DFT results

[ωB97M-V/SMD//B3LYP-D4] intermediate in aqueous H2O2 oxidation of the In-As bond in the In(OH)2(H2O)-AsH2 InAs cluster model, 6 further explicit waters, etchant at 1 mol/L, multistep oxidation; at this point: with the bond whole and a new group other than water on the metal: In-As Wiberg bond order (bond to the leaving group) = 0.95, IAO charge on the central In atom = 1.25 e, IAO charge q(As) of the leaving atom = -0.16 e
[ωB97M-V/SMD//B3LYP-D4] transition state 1 in the aqueous-phase In–As scission of the InAs model cluster In(OH)2(H2O)-AsH2 by HCl, 3 further explicit waters, etchant at 1 mol/L, its parts already together, a path on which the metal first binds the new group; at this point: In-Cl forms and In-O breaks: In-As Wiberg bond order (bond to the leaving group) = 0.94, IAO charge on the central In atom = 1.19 e, IAO charge q(As) of the leaving atom = -0.14 e, WBI(In–Cl, forming) = 0.25
[ωB97M-V/SMD//B3LYP-D4] TS1 of the acid hydrolysis, with H3O⁺ in aqueous solution, of the In-As bond linking In(OH)2(H2O) and AsH2 in an InAs cluster model, 1 further explicit water, etchant at 1 mol/L, hydrolysis; at this point: 3 H transfers: In-As Wiberg bond order (bond to the leaving group) = 0.80, IAO charge on the central In atom = 1.45 e, IAO charge q(As) of the leaving atom = 0.11 e
[ωB97M-V/SMD//B3LYP-D4] intermediate in aqueous Br2 oxidation of the In-As bond in the In(OH)2(H2O)-AsH2 InAs cluster model, 3 further explicit waters, etchant at 1 mol/L, multistep oxidation; at this point: with the bond whole and no new group other than water on the metal after the oxidant has split: In-As Wiberg bond order (bond to the leaving group) = 0.30